Calculated properties

| formula | symmetry | system | functional | remark | result | experiment |
|---|---|---|---|---|---|---|
| ordered Ga0.2Al0.8Sb | R3m | - | GGA-PBE | - | atomic volume 30 Å^3/atom | - |
| alpha-Ti | P63/mmc | (0001) slab, thickness t = 6.8 Å | CHGNet 0.3.0 (machine-learned potential) | - | specific surface energy 0.6 J m-2 | Ti (P63/mmc): mean surface energy 1.7 J/m² |
| MgHgZnTe3 | P3m1 | - | GGA-PBEsol | - | c13 28.10 GPa; c33 73.90 GPa; c44 12.19 GPa; ν (Hill average) 0.341; polycrystalline longitudinal sound velocity 3.250 km/s; vt (polycrystal) 1.597 km/s | - |
| Mo1 Se1 Te1 | R3m | - | MACE-MPA-0+D3(BJ) (machine-learned potential) | without LO-TO splitting | highest Γ-point phonon frequency 298 1/cm | - |
| orthorhombic PtSi | - | point defect In_Si, 25% In doping | r²SCAN | - | D(E) averaged from about 0.4 eV below to about 0.4 eV above EF 0.210 states/eV per atom | - |
| ZrPtSi | F-43m | (110) surface, 6.4 Å film | GGA-PBEsol | - | mean NN distance 2.526 Å; separation of the film's two opposite outermost atomic planes 4.429 Å; smallest interatomic separation 2.446 Å | - |
| hexagonal diamond Sn | P63/mmc | (10-10) slab, d_slab = 11.9 Å, hydrogen termination | GGA-PBEsol | - | surface energy referenced to the bulk and molecular H2 0.411 J m-2 | - |
| Pd1 S3 Se3 Ta2 | - | ultrathin sheet | GGA-PBE | - | D(E) averaged from about 0.4 eV below to about 0.4 eV above EF 0.158 states/eV per atom | - |
| B1 MgTe | - | neutral point defect V_Te, Te-rich limit, 54-atom supercell | LDA | doubtful: it includes the strain energy of another functional's geometry | formation energy E_f 2.5 eV | - |
| Mo1 Si6 W2 | C222 | - | GGA-PBE | - | formation energy per atom -0.3 eV atom⁻¹ | - |
| Br1 Cl1 K2 O6 | R3m | neutral point defect V_Cl, supercell size: 70 atoms | r²SCAN | - | average nearest-neighbor outward relaxation at the defect site -0.412 Å; max. displacement of host atoms 1.236 Å | - |
| S4 Ta1 W1 | Cm | neutral point defect Ta_i, supercell size: 36 atoms | r2SCAN+rVV10 | - | D(E) averaged from about 0.4 eV below to about 0.4 eV above EF 0.114 states/eV per atom | - |
| Co1 Hf2 Ni3 Si4 | Cm | - | PET-OMat-S (machine-learned potential) | - | atomic volume 13 Å^3/atom | - |
| ordered Si0.125Ge0.875 | P-43m | - | Tersoff (force field) | - | atomic volume 22 Å^3/atom | - |
| matlockite-type BaFI | - | (1 0 0) slab, thickness t = 4.6 Å | PBE+D3(BJ) | - | E_vac − E_CBM 2.3 eV | - |
| NbS2 | P42/mnm | (001) surface, 6.6 Å film | GGA-PBEsol | - | specific surface energy 1.0 J m-2 | - |
| Cr3 Li2 O8 Te1 | R-3m | point defect In_Cr, on 1 of 6 sublattice sites | GGA-PBEsol | - | total spin moment per cell 13 μB; maximum atom-resolved spin moment 2.668 μB | - |
| Ge3 S6 Se2 Sn1 | P1 | - | r2SCAN+D3(BJ) | - | atomic volume 25 Å^3/atom | - |
| Eu1 O2 Sr1 | P4/mmm | (1 1 0) slab, thickness t = 5.1 Å | GGA-PBE | - | workfunction 2.1 eV | - |
| Cr2 Ge1 Si1 Te6 | R3 | ultrathin sheet, 1 monolayer | r2SCAN+rVV10 | - | maximum atom-resolved spin moment 3.230 μB | - |
| ordered MnS0.5Se0.5 | P3m1 | - | vdW-DF2 | not the ground state | computed energy band gap 0.0 eV | - |
| In2GaSb3 | Imm2 | (100) surface, 6.8 Å film | AM05 | - | computed direct gap Eg,dir 0.681 eV | - |
| wurtzite CdS | P63mc | (11-20) surface, 10.3 Å film | HSE | - | computed direct gap Eg,dir 2.761 eV | bulk CdS (wurtzite, P63mc): band gap 2.5 eV |
| ordered Ge1.5Si1.5N4 | R-3m | neutral point defect V_N (next to 3 Ge and 1 Si), supercell size: 28 atoms | GGA-PBE | - | computed E_LUMO − E_HOMO 0.000 eV | - |